DFT results

When LuZrSn (space group Pnma) is calculated with r2SCAN, the density is 8.43 g/cm³, the energy above competing phases is 77 meV/atom, the cohesive energy is 4.97 eV/atom and the states at Fermi level is 0.63 per eV per atom. When MgH(BH4) (space group I-4) is calculated with r2SCAN, the density is 0.86 g/cm³, the energy above competing phases is 40 meV/atom and the cohesive energy is 3.01 eV/atom. We ran r2SCAN on PaB2O5 (space group I41/amd) and found that its largest atomic moment is 0.82 μB, its magnetisation is 0.00 T and its lead of parallel spins over the best other order is -3 meV per magnetic atom. When NiAs-type IrTe is calculated with r2SCAN+rVV10, the density is 13.25 g/cm³, the energy above competing phases is 329 meV/atom, the cohesive energy is 4.98 eV/atom and the states at Fermi level is 0.47 per eV per atom. We ran r2SCAN+rVV10 on Pb2AlOsO6 (space group Fm-3m) and found that its density is 10.34 g/cm³, its energy above competing phases is 65 meV/atom and its cohesive energy is 5.30 eV/atom. We ran PBE on Ta2MnSi6 (space group C222) and found that its density is 7.83 g/cm³, its energy above competing phases is 88 meV/atom, its cohesive energy is 5.64 eV/atom and its states at Fermi level is 0.23 per eV per atom. When MgMn3O4 (space group P-4m2) is calculated with PBE, the density is 4.18 g/cm³, the energy above competing phases is 43 meV/atom and the cohesive energy is 4.90 eV/atom. We ran PBE on Hf2Pd2In (space group P4/mbm) and found that its shear modulus is 52 GPa and its Young's modulus is 139 GPa. When anticotunnite Cs2S is calculated with HSE06, the calculated least direct gap is 3.30 eV. We ran r2SCAN+rVV10 on LiRh4As2 (space group R-3m) and found that its volume is 13.7 Å³ per atom. When NaYSe2 (space group R-3m) is calculated with r2SCAN, the density is 4.38 g/cm³, the energy above competing phases is -147 meV/atom and the cohesive energy is 4.56 eV/atom. We ran DD-RSH-CAM on K2MgH4 (space group I4/mmm) and found that its calculated excess of the least direct gap over the band gap by DD-RSH-CAM is 0.40 eV.